Calculated properties

Hf2W3 (#166) / optB88-vdW / calculated band gap 0.00 eV
GaAl6BN8 (#115), (001) in-plane biaxial strain of -1% / M06-HF / calculated band gap 10.02 eV
MoPt2-type WPt2, uniaxial strain ∥ [100]: -0.75% / HSE (remark: without LO-TO splitting) / highest-frequency Γ mode without LO–TO splitting 194 cm⁻¹
TaC2 (#191) / GGA-PBEsol / N(E) within ~0.2 eV of E_F 0.450 states/eV per atom / average electron speed at the Fermi level 7.764 10⁵ m/s
Cu3AlNi2O6 (#12) / HSE / E_form -1.33 eV per atom
Ba2ZnGe (Amm2) / r²SCAN / atomic volume 34.4 A^3/atom
Cd2OSe (#156), pressurized to 1 GPa / N12 / atomic volume 21.5 A^3/atom
Heusler MnCo2Sb (Fm-3m) / PBEsol+DMFT / largest persistent d-electron local moment in the paramagnet 3.599 Bohr magnetons / max. instantaneous d moment 3.734 Bohr magnetons
PtNiS4 (#12) / LDA / atomic volume 15.4 A^3/atom
MgCd2Pd3Zn2 (#71) / HISS / atomic volume 16.2 A^3/atom
Sr2CAs2ClBr (#8), -1.5% strain along [010], no Poisson relaxation / HSE / average nearest-neighbor distance 2.438 Å / shortest C–neighbor distance in the first coordination shell 1.747 Å / distance from C to its farthest first-shell neighbor 1.748 Å
TiRuRhAl (P4mm) / PET-OMAD-S (machine-learned potential) (remark: without LO-TO splitting) / highest-frequency Γ mode without LO–TO splitting 396 cm⁻¹
Hg4Be3Se2Te5 (#160) / HSE / E_form -0.30 eV per atom
InSnF5 (#71), (001) in-plane biaxial strain of +0.75% / r²SCAN / atomic volume 20.8 A^3/atom
FrGaO2 (#122) / PET-MAD-S 1.6+D3(BJ) (machine-learned potential) / atomic volume 18.6 A^3/atom
Ge2Sn4Se5Te (#156) / HSE / calculated band gap 0.52 eV
MnSc2S2Se2 (P1) / GGA-PBEsol / E_form -1.18 eV per atom
SrRhNi (#74) / GGA-PBEsol (remark: without LO-TO splitting) / highest-frequency Γ mode without LO–TO splitting 214 cm⁻¹
KAuS3 (#15) / HSEsol (remark: without LO-TO splitting) / highest-frequency Γ mode without LO–TO splitting 465 cm⁻¹
TiWAl (#107) / r²SCAN / ρλ figure of merit for basal-plane transport 8.671 10⁻¹⁶ Ω m² / bulk resistivity × MFP, c direction 32.79 10⁻¹⁶ Ω m²
SrPd2SnP (#107) / HSE / atomic volume 20.5 A^3/atom
Sr2CdB2O6 (C2/m) / SevenNet-0 (machine-learned potential) / modulus of rigidity (Hill average) 35.84 GPa / Young's modulus (Voigt–Reuss–Hill average) 94.19 GPa / maximum zone-centre phonon frequency ω_max of the modelled cell 1219 cm⁻¹ / ν_VRH 0.314 / longitudinal sound velocity v_l (polycrystalline) 5.261 km s⁻¹ / v_t (polycrystal) 2.739 km s⁻¹
Hg3In3As2PSe3 (Cm), +1.5% biaxial strain in the (010) plane / GGA-PBEsol / atomic volume 28.4 A^3/atom
Hf3Ti2SSe9 (P3m1) / r2SCAN+rVV10+SOC / N(E) within ~0.4 eV of E_F 0.183 states/eV per atom
Zr2S3Te (#156) / TPSS (remark: doubtful: it includes the strain energy of another functional's geometry) / E_form -1.41 eV per atom
alpha-molybdenum trichloride / HSE / maximum local spin moment 2.240 Bohr magnetons
FeCu2Ga4 (I4/mmm) / GGA-PBEsol / N(E) within ~0.2 eV of E_F 0.457 states/eV per atom
TiNb2Ru5Al2 (#123) / MACE-MPA-0 (machine-learned potential) / modulus of rigidity (Hill average) 90.56 GPa / Young's modulus (Voigt–Reuss–Hill average) 238.4 GPa / stiffness matrix element C11 338.6 GPa / stiffness matrix element C12 137.8 GPa / stiffness matrix element C13 165.6 GPa / stiffness matrix element C33 329.0 GPa
MoSiB4 (#191), lattice fixed to that of MoAlB4 / HSE / calculated band gap 0.00 eV
AgZnAsSe4 (I-4) / GGA-PBEsol / directionally averaged hole effective mass (harmonic mean) 0.170 mₑ / modulus of rigidity (Hill average) 20.44 GPa / Young's modulus (Voigt–Reuss–Hill average) 52.31 GPa / stiffness matrix element C11 55.40 GPa / stiffness matrix element C12 33.51 GPa
CdZn4Te5 (R3m) / optB86b-vdW+U / calculated band gap 0.98 eV
ZrIr2Cu (P4/mmm) / BEEF-vdW / atomic volume 15.5 A^3/atom